DFT results

Q: What does optB88-vdW//rev-vdW-DF2 give for the reaction H2O* + O* → 2 OH* on Si-terminated MnP-type RhSi(011) (axes b < a < c) (remark: the same calculation in rev-vdW-DF2 missed its lab check; the barrier may be too low, as DFT didn't follow the whole path; a lower minimum lies just before the saddle; the top lies below the separated reactants or products)?
A: The transition-state energy relative to the separately adsorbed reactants is -0.09 eV.

Q: What does rev-vdW-DF2 give for the surface reaction CH3N(C)CH2C(CH2)O* + O* ⟶ CH3N(C)CH2C(CH)O* + OH* on the Ni(111) slab (remark: this method missed its lab check)?
A: The transition-state energy relative to the separately adsorbed reactants is 1.21 eV.

Task: estimate the optB88-vdW//rev-vdW-DF2 result for the reaction cyclo[C(CHC)CH(O)CCHCHCH]* + O* → cyclo[C(CHC)CCHCHCCH(O)]* + OH* on Ru(10-15) (remark: the same calculation in rev-vdW-DF2 missed its lab check).
Answer: transition-state energy relative to the separately adsorbed reactants 1.79 eV

Task: estimate the RPBE//rev-vdW-DF2 result for the surface reaction NH3(ads) + Cl(ads) → NH2(ads) + HCl(ads) on Mo(110) bearing 5.3 preadsorbed Cl per nm² (1.12 nm² cell) (remark: the layer rearranges into a higher form than its reference, and a lower one may exist; a lower minimum lies just before the saddle).
Answer: transition-state energy relative to the separately adsorbed reactants 1.47 eV

Q: What does r2SCAN+rVV10//rev-vdW-DF2 give for the reaction Ni(dmap)2* + H* → Ni(dmap)* + Hdmap* on Ni-terminated δ-Ni2Si(100) (axes b < a < c) (Hdmap: 1-dimethylamino-2-propanol, dmap: 1-dimethylamino-2-propoxide) (remark: the same calculation in rev-vdW-DF2 missed its lab check; may include the slab's own magnetism; a lower path, on which other bonds change too, may exist; only an estimate, as no saddle converged)?
A: The transition-state energy relative to the separately adsorbed reactants is 0.88 eV.

Task: estimate the rev-vdW-DF2 result for Si3H8(a) + F(a) → SiH3SiH2SiH2(a) + HF(a) on CsCl-type RuSi(110) (Ru/Si-terminated) (remark: this method missed its lab check; an adsorbate has partly split; a lower minimum lies just before the saddle).
Answer: transition-state energy relative to the separately adsorbed reactants 1.33 eV

Q: What does rev-vdW-DF2 give for the reaction SiF* + H* → HF* + Si* on Ir(111) (remark: this method missed its lab check)?
A: The transition-state energy relative to the separately adsorbed reactants is 2.29 eV.

Q: What does r2SCAN+rVV10//rev-vdW-DF2 give for the reaction Al(CH3)3Cl* + Ti(CH3)Cl2* → Ti(CH3)2Cl2* + Al(CH3)2Cl* on the Al-terminated Al3Ti(110) surface (remark: the same calculation in rev-vdW-DF2 missed its lab check; may include the slab's own magnetism; the saddle is only one stage's, and another may be higher; DFT didn't follow the whole path)?
A: The transition-state energy relative to the separately adsorbed reactants is 0.30 eV.